Within PBEsol, Cu₂Ni₂AgAuIn₄ (Cm, no. 8) is found to have a DOS within ~0.4 eV of EF of 0.423 states/eV per atom, a G_VRH of 39.38 GPa, an E_VRH of 105.7 GPa, a Γ-point frequency of the computational cell's topmost phonon branch of 240.8 cm-1, an alloy formation enthalpy from the P3m1 parent compounds CuNiAgIn₂ and CuNiAuIn₂ of 0.503 meV atom⁻¹ and a νH of 0.342.

PdCu (R3̄m, no. 166) was studied in r²SCAN+rVV10, where its DOS within ~0.4 eV of EF equals 0.521 states/eV per atom.

delafossite RhPdO₂ was studied in HSE12s, where its DOS within ~0.4 eV of EF equals 0.092 states/eV per atom.

Within HSE06, CaMgScAg₃ (I4/mmm, no. 139) is found to have a DOS within ~0.4 eV of EF of 0.468 states/eV per atom and an alloy formation enthalpy from the P4/mmm parent compounds Ca₂ScAg₃ and Mg₂ScAg₃ of 14.24 meV atom⁻¹.

Within r²SCAN+D3(BJ), AlB2-type ScB2 (P6/mmm) is found to have a DOS within ~0.4 eV of EF of 0.271 states/eV per atom, an orientationally averaged unscreened plasma frequency of 5.612 eV, an intraband plasma frequency ωp (E ∥ ab) of 5.740 eV, a Drude plasma energy ħω_p along the c axis of 5.348 eV, a bulk resistivity × MFP, directional mean of 10.50 10⁻¹⁶ Ω m² and a basal-plane ρλ of 9.878 10⁻¹⁶ Ω m².

Within optB88-vdW, HfMoCN (P-6) is found to have a DOS within ~0.4 eV of EF of 0.448 states/eV per atom.

Ge₁₃C (I4̄m2, no. 119) (ε_biax = +2% in the (001) plane) was studied in optB86b-vdW, where its DOS within ~0.4 eV of EF equals 0.107 states/eV per atom.

SrRu₂P₂ (Fmmm, no. 69) was studied in HSE06, where its DOS within ~0.4 eV of EF equals 0.240 states/eV per atom and its Γ-point frequency of the computational cell's topmost phonon branch equals 426.6 cm-1.